{"compound": "polar orthorhombic (Pca21) HfO2 with Mg on 3.12% of the cation sites and Mo on 3.12% of the cation sites", "system": "stress-free, one quasi-random Hf30MgMoO64 cell, uniform polarization reversal with oxygen crossing the cation planes, through Pbcm", "method": "r2SCAN meta-GGA", "remark": "not checked against measurements", "polarization switching barrier [meV per formula unit]": 173.3, "relative energy of the reversed state (initial state = 0, dopants not redistributed) [meV per formula unit]": -1.3, "spontaneous polarization Ps (half the switched charge along c) [μC/cm²]": 70.8}
{"compound": "wurtzite GaN alloyed with Be and Ge at 8.33% and 8.33% of the cation sites, respectively", "system": "zero pressure, single Ga40Be4Ge4N48 SQS realization, lowest switching path found with all atoms free to move independently, 48 f.u.", "method": "DFT (PBEsol)", "remark": "not checked against measurements", "polarization switching barrier [meV per formula unit]": 104.4}
{"compound": "wz-ZnO with Ga and compensating vacancies on 4.17% and 2.08% of the cation lattice sites, respectively", "system": "zero pressure, single Zn45Ga2O48 SQS realization, lowest switching path found with all atoms free to move independently, 48 f.u.", "method": "DFT (PBEsol)", "remark": "not checked against measurements", "polarization switching barrier [meV per formula unit]": 47.1}
{"compound": "wurtzite ZnO with Zr on 4.17% of the cation sites and compensating vacancies on 4.17% of the cation sites", "system": "stress-free, one quasi-random Zn44Zr2O48 cell, uniform polarization reversal through the layered hexagonal structure", "method": "DFT (PBEsol)", "remark": "not checked against measurements", "polarization switching barrier [meV per formula unit]": 86.6, "relative energy of the reversed state (initial state = 0, dopants not redistributed) [meV per formula unit]": 13.0, "spontaneous polarization Ps (half the switched charge along c) [μC/cm²]": 77.7}
{"compound": "Zn,Mo-codoped polar orthorhombic ZrO2 (Pca2₁) with 6.25% Zn and 6.25% Mo on the cation sites", "system": "fully relaxed at zero stress, one Zr28Zn2Mo2O64 special quasirandom structure, uniform switching path that exchanges the polar and spacer layers", "method": "r2SCAN meta-GGA", "remark": "not checked against measurements", "polarization switching barrier [meV per formula unit]": 14.9, "relative energy of the reversed state (initial state = 0, dopants not redistributed) [meV per formula unit]": 4.7, "spontaneous polarization Ps (half the switched charge along c) [μC/cm²]": 41.6}
{"compound": "polar Pca2₁ phase of Hf0.5Zr0.5O2 with 12.5 cat.% Y and compensating vacancies on 3.12% of O sites", "system": "uniform cation-plane-crossing switching path through Pbcm (oxygen crosses), (001) film, ε_biax = 0%, one quasirandom Hf14Zr14Y4O62 cell", "method": "r2SCAN+rVV10", "remark": "not checked against measurements", "polarization switching barrier [meV per formula unit]": 169.2, "relative energy of the reversed state (initial state = 0, dopants not redistributed) [meV per formula unit]": 22.6, "spontaneous polarization Ps (half the switched charge along c) [μC/cm²]": 70.4}
{"compound": "wurtzite ZnS with 8.33% Cd on the cation sublattice", "system": "stress-free, single Zn44Cd4S48 special quasirandom structure, collective polarization reversal through the hexagonal-BN-like intermediate", "method": "r2SCAN meta-GGA", "remark": "not checked against measurements", "polarization switching barrier [meV per formula unit]": 332.5, "relative energy of the reversed state (initial state = 0, dopants not redistributed) [meV per formula unit]": 0.0, "spontaneous polarization Ps (half the switched charge along c) [μC/cm²]": 62.5}
{"compound": "wurtzite Al0.75Sc0.25N alloyed with Ca and Ti at 8.33% and 8.33% of the cation sites, respectively", "system": "zero pressure, single Al28Sc12Ti4Ca4N48 SQS realization, lowest switching path found with all atoms free to move independently, 48 f.u.", "method": "DFT (PBEsol)", "remark": "not checked against measurements", "polarization switching barrier [meV per formula unit]": 53.5}
{"compound": "polar orthorhombic (Pca21) ZrO2 with V on 6.25% of the cation sites and N on 3.12% of the anion sites", "system": "stress-free, one quasi-random Zr30V2O62N2 cell, uniform polarization reversal with oxygen crossing the cation planes, through Pbcm", "method": "r2SCAN+rVV10", "remark": "not checked against measurements", "polarization switching barrier [meV per formula unit]": 121.0, "relative energy of the reversed state (initial state = 0, dopants not redistributed) [meV per formula unit]": 0.2, "spontaneous polarization Ps (half the switched charge along c) [μC/cm²]": 71.8}
{"compound": "wurtzite AlN with Li on 4.17% of the cation sites and Hf on 8.33% of the cation sites", "system": "stress-free, one quasi-random Al42Hf4Li2N48 cell, uniform polarization reversal through the layered hexagonal structure", "method": "r2SCAN meta-GGA", "remark": "not checked against measurements", "polarization switching barrier [meV per formula unit]": 169.4, "relative energy of the reversed state (initial state = 0, dopants not redistributed) [meV per formula unit]": 0.2, "spontaneous polarization Ps (half the switched charge along c) [μC/cm²]": 128.0}
{"compound": "polar orthorhombic (Pca21) ZrO2", "system": "(011) film at +3% biaxial strain, uniform polarization reversal with oxygen crossing the cation planes, through Pbcm", "method": "DFT (PBEsol)", "remark": "not checked against measurements", "polarization switching barrier [meV per formula unit]": 132.9, "spontaneous polarization Ps (half the switched charge along c) [μC/cm²]": 72.3}
{"compound": "polar orthorhombic (Pca21) ZrO2 with N on 3.12% of the anion sites and compensating vacancies on 1.56% of the O sites", "system": "(111) film at -2% biaxial strain, Zr32O61N2 cell, lowest unconstrained path found for polarization reversal in 32 formula units", "method": "HSE06 on r2SCAN+rVV10 geometries", "remark": "not checked against measurements", "polarization switching barrier [meV per formula unit]": 23.2}
{"compound": "wurtzite GaN alloyed with Mg and Zr at 8.33% and 8.33% of the cation sites, respectively", "system": "(0001) layer under equibiaxial strain of 0%, one Ga40Mg4Zr4N48 special quasi-random cell, domain-wall-free polarity inversion through the h-BN-like layered structure", "method": "r2SCAN+rVV10", "remark": "not checked against measurements", "polarization switching barrier [meV per formula unit]": 434.2, "relative energy of the reversed state (initial state = 0, dopants not redistributed) [meV per formula unit]": 3.0, "spontaneous polarization Ps (half the switched charge along c) [μC/cm²]": 126.0}
{"compound": "polar orthorhombic (Pca21) Hf0.75Zr0.25O2 with Si on 3.12% of the cation sites", "system": "fully relaxed at zero stress, one Hf23Zr8SiO64 special quasirandom structure, uniform switching path that exchanges the polar and spacer layers", "method": "DFT (PBEsol)", "remark": "not checked against measurements; another path to the same state is lower", "polarization switching barrier [meV per formula unit]": 66.7}
{"compound": "wurtzite Al0.75Sc0.25N alloyed with Ca and Si at 4.17% and 4.17% of the cation sites, respectively", "system": "stress-free, single Al32Sc12Si2Ca2N48 special quasirandom structure, collective polarization reversal through the hexagonal-BN-like intermediate", "method": "r2SCAN meta-GGA", "remark": "not checked against measurements", "polarization switching barrier [meV per formula unit]": 147.4, "relative energy of the reversed state (initial state = 0, dopants not redistributed) [meV per formula unit]": 16.6, "spontaneous polarization Ps (half the switched charge along c) [μC/cm²]": 115.4}
{"compound": "polar orthorhombic (Pca21) ZrO2 with La on 6.25% of the cation sites and Ta on 6.25% of the cation sites", "system": "(001) film at -2% biaxial strain, one quasi-random Zr28La2Ta2O64 cell, lowest unconstrained path found for polarization reversal in 32 formula units", "method": "DFT (PBEsol)", "remark": "not checked against measurements", "polarization switching barrier [meV per formula unit]": 15.7}